{"compound": "Y₂Cu₄Ga₃Si", "space_group": "P4̄m2", "method": "r2SCAN meta-GGA", "plasma frequency [eV]": 5.48, "square root of the mean-square Fermi velocity [×10⁵ m/s]": 6.76, "ρ0λ product [×10⁻¹⁶ Ω m²]": 11.7, "lowest free-carrier plasma energy [eV]": 4.71, "maximum plasma energy ħω_p [eV]": 5.83, "ρλ product along the best axis [×10⁻¹⁶ Ω m²]": 10.4}
{"compound": "La3Pd2Ga2", "space_group": "Pbcm", "method": "r2SCAN meta-GGA", "n(La 5d) per atom summed over filled states": 2.1, "mean energy of the filled lanthanum 5d states measured from the Fermi level [eV]": -1.94, "n(La 4f) per atom summed over filled states": 0.2, "mean energy of the filled lanthanum 4f states measured from the Fermi level [eV]": -1.55, "n(Pd 4d) per atom summed over filled states": 9.2, "mean energy of the filled palladium 4d states measured from the Fermi level [eV]": -3.43}